* aqueous cleavage of the Si-O bond of Si(OSi(OH)3)2F-OSi(OH)3 (a cluster model of SiO2) by F⁻, explicit solvation by 3 further H2O, 1 mol dm⁻³ etchant, by an associative mechanism: LC-ωPBE-D3(BJ)/SMD//B3LYP-D4 (remark: this method missed its lab check) G(reactant complex) − G(separated reactants) at 25 °C -12.0 kJ/mol, relative Gibbs energy of the intermediate adduct (25 °C, separated reactants taken as zero) 21.2 kJ/mol, Gibbs energy of the Si–O cleavage transition state (TS2) at 25 °C measured from the reactants at infinite separation 62.8 kJ/mol, G_rel of the product complex (25 °C, reference: infinitely separated reactants) 29.9 kJ/mol
* the aqueous oxidation of the Ge-Si bond of GeH(GeH3)2-SiH3 (a cluster model of SiGe) by HO2⁻, 3 further explicit waters, etchant at 1 mol/L, multistep oxidation: r2SCAN-D4/SMD//B3LYP-D4 (remark: this method missed its lab check) G(reactant complex) − G(separated reactants) at 25 °C 17.1 kJ/mol, relative Gibbs energy of TS1 (Si-O formation, 25 °C, separated reactants taken as zero) 31.5 kJ/mol, free energy of INT1 (bond still intact) relative to isolated reactants at 25 °C 17.2 kJ/mol, ΔG(separated reactants → intermediate 2) at 25 °C (bond cleavage with no replacement) 12.7 kJ/mol, Gibbs energy of the third transition state relative to the separated reactants (Ge-O forms and O-O breaks, 25 °C) 23.7 kJ/mol, G_rel of the product complex (25 °C, reference: infinitely separated reactants) -406.8 kJ/mol
* the aqueous oxidation of the Si-Si bond of Si(OSiH3)3-SiH3 (a cluster model of silicon under its native oxide) by H2O2, 3 further explicit waters, etchant at 1 mol/L, one-step oxidation: r2SCAN-D4/SMD//B3LYP-D4 (remark: this method missed its lab check) G(reactant complex) − G(separated reactants) at 25 °C 36.1 kJ/mol, Gibbs energy of the transition state relative to the separated reactants (2 Si-O bonds form, Si-Si breaks, O-O breaks and 4 H transfers, 25 °C) 58.2 kJ/mol, G_rel of the product complex (25 °C, reference: infinitely separated reactants) -505.6 kJ/mol
* aqueous cleavage of the Si-C bond of SiF-CH2 at a corner of the cage Si4(CH2)6, whose other corners bear H (a cluster model of SiC) by HF2⁻, explicit solvation by 3 further H2O, 1 mol dm⁻³ etchant, by an associative mechanism: ωB97M-V/SMD//B3LYP-D4 (remark: this method missed its lab check) G(reactant complex) − G(separated reactants) at 25 °C 29.7 kJ/mol, relative Gibbs energy of TS1 (Si-F formation, 25 °C, separated reactants taken as zero) 101.5 kJ/mol, relative Gibbs energy of the intermediate adduct (25 °C, separated reactants taken as zero) 97.2 kJ/mol, G(TS2) − ΣG(isolated reactants) for Si–C bond breaking with H transfer at 25 °C 159.0 kJ/mol, G_rel of the product complex (25 °C, reference: infinitely separated reactants) -41.7 kJ/mol
* the aqueous cleavage of the Si-O bond of Si(OH)3-OB(OH)3⁻ (a cluster model of borosilicate glass) by H3PO4, 3 further explicit waters, etchant at 1 mol/L, associative path: ωB97M-V/C-PCM//B3LYP-D4 (remark: this method missed its lab check) G(reactant complex) − G(separated reactants) at 25 °C -21.3 kJ/mol, relative Gibbs energy of TS1 (Si-O formation, 25 °C, separated reactants taken as zero) 21.8 kJ/mol, free energy of intermediate 1 (adduct) at 25 °C with respect to the separated reactants 20.4 kJ/mol, relative Gibbs energy of TS2 (hydrogen transfer, 25 °C, separated reactants as zero) 43.1 kJ/mol, free energy of intermediate 2 (an adduct) with respect to the isolated reactants at 25 °C -5.5 kJ/mol, ΔG(TS3, Si–O cleavage + H transfer) vs. separated reactants at 25 °C 12.3 kJ/mol
* reaction of the OH⁻ anion with Si(OH)2F–OSiH3 (model compound for SiO2) that cleaves the Si–O linkage in water, explicit solvation by 3 further H2O, 1 mol dm⁻³ etchant, by an associative mechanism: DLPNO-CCSD(T)/CBS//B3LYP-D4 plus ωB97M-V/SMD solvation (remark: this method missed its lab check) G(reactant complex) − G(separated reactants) at 25 °C -24.8 kJ/mol, free energy of activation from the separated reactants to the first transition state at 25 °C (Si–O bond formation with 2 hydrogen transfers) 34.0 kJ/mol, relative Gibbs energy of the intermediate adduct (25 °C, separated reactants taken as zero) -26.0 kJ/mol, Gibbs energy of the Si–O cleavage transition state (TS2) at 25 °C measured from the reactants at infinite separation 8.6 kJ/mol, G_rel of the product complex (25 °C, reference: infinitely separated reactants) -21.4 kJ/mol
* aqueous oxidation of the Si-H bond of Si(AsH2)(SiH3)(OH)-H (a cluster model of silicon with arsenic) by HO2⁻, 3 more waters included explicitly, 1 mol dm⁻³ etchant, oxidation proceeds stepwise: ωB97M-V/SMD//B3LYP-D4 (remark: this method missed its lab check) G(reactant complex) − G(separated reactants) at 25 °C -11.4 kJ/mol, relative Gibbs energy of TS1 (Si-O formation, 25 °C, separated reactants taken as zero) 17.0 kJ/mol, relative Gibbs energy of the intermediate adduct (25 °C, separated reactants taken as zero) -7.6 kJ/mol, G_rel of the product complex (25 °C, reference: infinitely separated reactants) -452.2 kJ/mol
* Si-Si bond breaking in SiH2(OH)-Si(SiH3)2GeH3 (cluster model of SiGe, etchant: HF, solvent: water), explicit solvation by 3 further H2O, 1 mol dm⁻³ etchant, by an associative mechanism: r2SCAN-D4/SMD//B3LYP-D4 (remark: this method missed its lab check) G(reactant complex) − G(separated reactants) at 25 °C 18.6 kJ/mol, free energy of activation from the separated reactants to the first transition state at 25 °C (Si–F bond formation with 2 hydrogen transfers) 49.0 kJ/mol, free energy of intermediate 1 (adduct) at 25 °C with respect to the separated reactants 44.1 kJ/mol, Gibbs free energy of TS2 (Si–Si bond cleavage) relative to the separated reactants at 25 °C 57.4 kJ/mol, Gibbs energy of the 2nd intermediate with respect to the infinitely separated reactants at 25 °C (bond ruptured, new group attached to the centre) 41.2 kJ/mol, G_rel of the product complex (25 °C, reference: infinitely separated reactants) -72.7 kJ/mol
* the aqueous cleavage of the Si-N bond of Si(NH2)3-NHSiF3 (a cluster model of silicon nitride) by HF, 3 further explicit waters, etchant at 1 mol/L, associative path: r2SCAN-D4/SMD//B3LYP-D4 (remark: this method missed its lab check) G(reactant complex) − G(separated reactants) at 25 °C -0.2 kJ/mol, relative Gibbs energy of TS1 (Si-F formation, 25 °C, separated reactants taken as zero) 14.3 kJ/mol, free energy of intermediate 1 (adduct) at 25 °C with respect to the separated reactants -59.6 kJ/mol, free energy of intermediate 2 (an adduct) with respect to the isolated reactants at 25 °C -28.1 kJ/mol, Gibbs free energy change from the separate reactants to transition state 3 (forming the Si–O bond and transferring H) at 25 °C 21.5 kJ/mol, Gibbs free energy of the third intermediate (adduct) relative to the separated reactants at 25 °C -67.8 kJ/mol
* Si-N bond breaking by H3PO4 (aqueous, SiO_xN_y cluster model Si(OSiH3)(NH2)2-NHSiH3), explicit solvation by 3 further H2O, 1 mol dm⁻³ etchant, by an associative mechanism: PBE0-D3(BJ)/SMD//B3LYP-D4 (remark: this method missed its lab check) G(reactant complex) − G(separated reactants) at 25 °C -6.2 kJ/mol, relative Gibbs energy of TS1 (Si-O formation, 25 °C, separated reactants taken as zero) 6.3 kJ/mol, free energy of intermediate 1 (adduct) at 25 °C with respect to the separated reactants -29.4 kJ/mol, relative Gibbs energy of TS2 (hydrogen transfer, 25 °C, separated reactants as zero) -32.3 kJ/mol, free energy of intermediate 2 (an adduct) with respect to the isolated reactants at 25 °C -57.2 kJ/mol, Gibbs free energy of TS3 (Si-O bond formation) relative to the separated reactants at 25 °C -33.8 kJ/mol
* GaCl2(H2O)–AsH2 + H2O (aqueous Ga–As cleavage, GaAs cluster model), hydrolytic cleavage in neat water with 3 additional explicit waters: r2SCAN-D4/SMD//B3LYP-D4 (remark: this method missed its lab check; includes the metal's uptake of water; the metal may hold too few waters) G(reactant complex) − G(separated reactants) at 25 °C -9.0 kJ/mol, free energy of TS1 (H transfer) relative to isolated reactants at 25 °C 44.0 kJ/mol, ΔG(separated reactants → intermediate) at 25 °C (bond intact, no new groups on the metal other than aqua ligands) 29.1 kJ/mol, Gibbs energy of the Ga–As cleavage transition state (TS2) at 25 °C measured from the reactants at infinite separation 40.5 kJ/mol, G_rel of the product complex (25 °C, reference: infinitely separated reactants) -2.6 kJ/mol
* the aqueous cleavage of the Si-O bond of Si(OSiH3)2(OH)-OH (a cluster model of SiO2) by F⁻, 3 further explicit waters, etchant at 1 mol/L, associative path: ωB97M-V/SMD//B3LYP-D4 (remark: this method missed its lab check) G(reactant complex) − G(separated reactants) at 25 °C 18.7 kJ/mol, relative Gibbs energy of TS1 (Si-F formation, 25 °C, separated reactants taken as zero) 34.8 kJ/mol, relative Gibbs energy of the intermediate adduct (25 °C, separated reactants taken as zero) 25.4 kJ/mol, G_rel of the second TS (Si–O bond rupture with 2 H transfers, 25 °C, isolated reactants = 0) 87.6 kJ/mol, G_rel of the product complex (25 °C, reference: infinitely separated reactants) 25.6 kJ/mol
* aqueous germanium–germanium bond oxidation in the GeH2F–GeH3 cluster model of Ge with HO2⁻ as the oxidant, 3 more waters included explicitly, 1 mol dm⁻³ etchant, oxidation proceeds stepwise: PBE0-D3(BJ)/SMD//B3LYP-D4 (remark: this method missed its lab check) G(reactant complex) − G(separated reactants) at 25 °C 22.1 kJ/mol, free energy of activation from the separated reactants to the first transition state at 25 °C (Ge–O bond formation with 2 hydrogen transfers) 24.8 kJ/mol, relative Gibbs energy of the intermediate adduct (25 °C, separated reactants taken as zero) -7.7 kJ/mol, Gibbs energy at 25 °C of the 2nd TS (forming bond Ge–O, breaking bonds Ge–Ge and O–O) minus that of the separated reactants 64.5 kJ/mol, G_rel of the product complex (25 °C, reference: infinitely separated reactants) -355.7 kJ/mol
* splitting of the silicon model compound SiH2(OH)-Si(OH)3 at the Si-Si bond by HF in water, explicit solvation by 3 further H2O, 1 mol dm⁻³ etchant, by an associative mechanism: ωB97M-V/C-PCM//B3LYP-D4 (remark: this method missed its lab check) G(reactant complex) − G(separated reactants) at 25 °C 16.4 kJ/mol, free energy of activation from the separated reactants to the first transition state at 25 °C (Si–F bond formation with 2 hydrogen transfers) 83.7 kJ/mol, free energy of intermediate 1 (adduct) at 25 °C with respect to the separated reactants 55.1 kJ/mol, Gibbs free energy of TS2 (Si–Si bond cleavage) relative to the separated reactants at 25 °C 83.6 kJ/mol, Gibbs energy of the 2nd intermediate with respect to the infinitely separated reactants at 25 °C (bond ruptured, new group attached to the centre) 72.5 kJ/mol, G_rel of the product complex (25 °C, reference: infinitely separated reactants) -126.6 kJ/mol
* Si–O bond cleavage in SiH2(OH)–OSiH3 (HSQ cluster model) by H2O in aqueous solution, pure water, 3 explicit water molecules added, via the associative pathway: ωB97M-V/C-PCM//B3LYP-D4 (remark: this method missed its lab check) G(reactant complex) − G(separated reactants) at 25 °C 18.9 kJ/mol, relative Gibbs energy of the intermediate adduct (25 °C, separated reactants taken as zero) 91.3 kJ/mol, G_rel of the product complex (25 °C, reference: infinitely separated reactants) 27.8 kJ/mol
* splitting of Si(OH)F2–CH3 (a cluster mimicking low-k organosilica) at the Si–C bond by HF2⁻ under aqueous conditions, explicit solvation by 3 further H2O, 1 mol dm⁻³ etchant, by an associative mechanism: r2SCAN-D4/SMD//B3LYP-D4 (remark: this method missed its lab check) G(reactant complex) − G(separated reactants) at 25 °C 13.5 kJ/mol, relative Gibbs energy of TS1 (Si-F formation, 25 °C, separated reactants taken as zero) 27.9 kJ/mol, free energy of intermediate 1 (adduct) at 25 °C with respect to the separated reactants 11.7 kJ/mol, Gibbs free energy of TS2 (Si–F bond formation with H transfer) relative to the separated reactants at 25 °C 63.8 kJ/mol, free energy of intermediate 2 (an adduct) with respect to the isolated reactants at 25 °C 58.8 kJ/mol, ΔG‡ of TS3 (step with 3 H transfers) with respect to the separated reactants at 25 °C 64.4 kJ/mol
* reaction of the H2PO4⁻ anion with SiF3–OSi(OH)3 (model compound for SiO2) that cleaves the Si–O linkage in water, explicit solvation by 3 further H2O, 1 mol dm⁻³ etchant, by an associative mechanism: ωB97M-V/C-PCM//B3LYP-D4 (remark: this method missed its lab check) G(reactant complex) − G(separated reactants) at 25 °C -9.1 kJ/mol, free energy of intermediate 1 (adduct) at 25 °C with respect to the separated reactants -36.3 kJ/mol, G_rel(TS2) at 25 °C (Si–O bond making, isolated reactants = 0) -14.2 kJ/mol, free energy of intermediate 2 (an adduct) with respect to the isolated reactants at 25 °C -25.1 kJ/mol, Gibbs free energy of the third intermediate (adduct) relative to the separated reactants at 25 °C -15.9 kJ/mol, ΔG(isolated reactants → H-transfer TS4) at 25 °C 4.6 kJ/mol
* Si(OSiH3)2F-OSiH3 + HF2⁻ + NH4⁺ reaction (aqueous, Si-O cleavage, SiO2 cluster model), 3 additional explicit water molecules, 1 M preassociated etchant, associative pathway: LC-ωPBE-D3(BJ)/SMD//B3LYP-D4 (remark: this method missed its lab check) G(reactant complex) − G(separated reactants) at 25 °C 35.6 kJ/mol, relative Gibbs energy of TS1 (Si-F formation, 25 °C, separated reactants taken as zero) 48.9 kJ/mol, relative Gibbs energy of the intermediate adduct (25 °C, separated reactants taken as zero) 15.5 kJ/mol, ΔG(TS2, Si–O cleavage + H transfer) vs. separated reactants at 25 °C 58.7 kJ/mol, G_rel of the product complex (25 °C, reference: infinitely separated reactants) 12.7 kJ/mol
* F⁻ attack on a GeCl2(OH)-OGeH3 cluster representing GeO2 with Ge–O bond rupture in aqueous medium, explicit solvation by 3 further H2O, 1 mol dm⁻³ etchant, by an associative mechanism: PBE0-D3(BJ)/SMD//B3LYP-D4 (remark: this method missed its lab check) G(reactant complex) − G(separated reactants) at 25 °C 16.4 kJ/mol, relative Gibbs energy of TS1 (Ge-F formation, 25 °C, separated reactants taken as zero) 31.7 kJ/mol, free energy of intermediate 1 (adduct) at 25 °C with respect to the separated reactants -0.8 kJ/mol, G_rel(TS2) at 25 °C (Ge–O bond making, isolated reactants = 0) 21.8 kJ/mol, free energy of intermediate 2 (an adduct) with respect to the isolated reactants at 25 °C 15.4 kJ/mol, ΔG‡ of TS3 (step with 3 H transfers) with respect to the separated reactants at 25 °C 36.7 kJ/mol
* the aqueous cleavage of the In-O bond of In(OH)2(H2O)-OIn(OH)2(H2O) (a cluster model of In2O3) by H2O2 (keeping its O-O bond), 3 further explicit waters, etchant at 1 mol/L, a path on which the metal first binds the new group: PBE0-D3(BJ)/SMD//B3LYP-D4 (remark: this method missed its lab check; includes the metal's uptake of water; the metal may hold too few waters; forms with a further bridge, which can be much lower, were left out) G(reactant complex) − G(separated reactants) at 25 °C -33.8 kJ/mol, relative Gibbs energy of TS1 (In-O formation, 25 °C, separated reactants taken as zero) -15.9 kJ/mol, Gibbs free energy of the first intermediate (bond intact, new non-water ligand on the metal) relative to the separated reactants at 25 °C -24.5 kJ/mol, G(TS2, 2 H transfers) − G(separated reactants) at 25 °C -22.2 kJ/mol, ΔG of the second intermediate vs. separated reactants (bond intact, new ligand other than H2O on the metal, 25 °C) -31.0 kJ/mol, ΔG(TS3, In–O cleavage) vs. separated reactants at 25 °C 3.4 kJ/mol
* aqueous cleavage of the Si-N bond of Si(OPO(OH)2)(OH)2-NHSiH3 (a cluster model of nitride in phosphoric acid) by acid hydrolysis with H3O⁺, explicit solvation by 3 further H2O, 1 mol dm⁻³ etchant, by an associative mechanism: PBE0-D3(BJ)/SMD//B3LYP-D4 (remark: this method missed its lab check) G(reactant complex) − G(separated reactants) at 25 °C 4.2 kJ/mol, relative Gibbs energy of TS1 (Si-O formation, 25 °C, separated reactants taken as zero) 20.8 kJ/mol, free energy of intermediate 1 (adduct) at 25 °C with respect to the separated reactants 0.1 kJ/mol, relative Gibbs energy of TS2 (hydrogen transfer, 25 °C, separated reactants as zero) 3.7 kJ/mol, free energy of intermediate 2 (an adduct) with respect to the isolated reactants at 25 °C -2.6 kJ/mol, ΔG(TS3, Si–N cleavage) vs. separated reactants at 25 °C 14.8 kJ/mol
* hydrolytic scission of the Si–O linkage of Si(NHSiH3)2(OH)-OSiH3, a molecular model of silicon oxynitride, facilitated by H3PO4 in aqueous medium, explicit solvation by 3 further H2O, 1 mol dm⁻³ etchant, by an associative mechanism: ωB97M-V/SMD//B3LYP-D4 (remark: this method missed its lab check) G(reactant complex) − G(separated reactants) at 25 °C 42.0 kJ/mol, relative Gibbs energy of TS1 (Si-O formation, 25 °C, separated reactants taken as zero) 64.9 kJ/mol, free energy of intermediate 1 (adduct) at 25 °C with respect to the separated reactants 34.8 kJ/mol, free energy of intermediate 2 (an adduct) with respect to the isolated reactants at 25 °C 33.9 kJ/mol, Gibbs free energy of the third intermediate (adduct) relative to the separated reactants at 25 °C 54.6 kJ/mol, Gibbs free energy of the fourth transition state (Si-O bond cleavage) relative to the separated reactants at 25 °C 65.1 kJ/mol
* H3O⁺-assisted cleavage of the Ta–O bond by HF in water for the TaO(OH)2-OTaO(OH)2 cluster model of Ta2O5, 3 extra explicit H2O, [preassociated etchant] = 1 M, via initial coordination of the entering group to the metal: ωB97M-V/C-PCM//B3LYP-D4 (remark: this method missed its lab check; includes the metal's uptake of water; the metal may hold too few waters; forms with a further bridge, which can be much lower, were left out) G(reactant complex) − G(separated reactants) at 25 °C -122.8 kJ/mol, relative Gibbs energy of TS1 (Ta-F formation, 25 °C, separated reactants taken as zero) -118.0 kJ/mol, Gibbs free energy of the first intermediate (bond intact, new non-water ligand on the metal) relative to the separated reactants at 25 °C -213.7 kJ/mol, G(TS2, 2 H transfers) − G(separated reactants) at 25 °C -159.0 kJ/mol, ΔG of the second intermediate vs. separated reactants (bond intact, new ligand other than H2O on the metal, 25 °C) -182.5 kJ/mol, ΔG(TS3, Ta–O cleavage) vs. separated reactants at 25 °C -124.1 kJ/mol
* Si–Ge bond oxidation in Si(GeH3)2(OH)-GeH3 (SiGe cluster model) by aqueous H2O2, 3 more waters included explicitly, 1 mol dm⁻³ etchant, oxidation proceeds stepwise: r2SCAN-D4/SMD//B3LYP-D4 (remark: this method missed its lab check) G(reactant complex) − G(separated reactants) at 25 °C 16.0 kJ/mol, free energy of intermediate 1 (adduct) at 25 °C with respect to the separated reactants 63.1 kJ/mol, relative Gibbs energy of TS2 (hydrogen transfer, 25 °C, separated reactants as zero) 64.2 kJ/mol, free energy of intermediate 2 (an adduct) with respect to the isolated reactants at 25 °C 59.8 kJ/mol, Gibbs energy of the third transition state relative to the separated reactants (Ge-O forms, Si-Ge breaks, O-O breaks and 3 H transfers, 25 °C) 49.8 kJ/mol, G_rel of the product complex (25 °C, reference: infinitely separated reactants) -422.3 kJ/mol